| compound | space group | functional | result | expt. |
|---|---|---|---|---|
| LiAg₂AsO₄ | No. 82 | r2SCAN shifted to the HSE06 gap | static index of refraction (electronic only) 1.91; optical permittivity ε_opt 3.64; n(589 nm) 1.97; Δn(λ → ∞) 0.026; optical anisotropy Δn (589 nm) 0.034; direct absorption onset at α = 1 μm⁻¹ 2.72 eV | - |
| Sr₂Cu₃Zn₂ | No. 12 | r2SCAN | ⟨V_Bader⟩(Sr) 21.2 Å³; ⟨V_Bader⟩(Cu) 21.0 Å³; ⟨V_Bader⟩(Zn) 19.9 Å³ | - |
| NbPd₃ | No. 194 | r2SCAN | avg. Bader charge (Nb) 1.50 e; avg. Bader charge (Pd) -0.50 e | - |
| RbAlSiO₄ | No. 173 | r2SCAN shifted to the HSE06 gap | static index of refraction (electronic only) 1.54; optical permittivity ε_opt 2.36; n(589 nm) 1.55; Δn(λ → ∞) 0.006; optical anisotropy Δn (589 nm) 0.006; Abbe number 79 | refractive index = 1.526 (hexagonal, nepheline type, at 589 nm, along c) |
| Hf₂Ni₂Pd₂InAl | No. 115 | r2SCAN | density of states at the Fermi energy including spin-orbit interaction 0.59 per eV per atom | - |
| BaLaCdTaO₆ | No. 8 | r2SCAN | energy separation ΔE to the next valence band 0.07 eV | - |
| La₂Ni₃RuSi₄ | No. 115 | r2SCAN | electron occupation of the 4d subshell per ruthenium atom 7.5; E_F-referenced center of mass of the occupied Ru 4d partial DOS -2.71 eV; electron occupation of the 3p subshell per silicon atom 2.9; E_F-referenced center of mass of the occupied Si 3p partial DOS -3.40 eV | - |
| Cs2NaCaBr5 | Cmc21 | r2SCAN+rVV10 | energy separation ΔE to the next valence band 0.00 eV | - |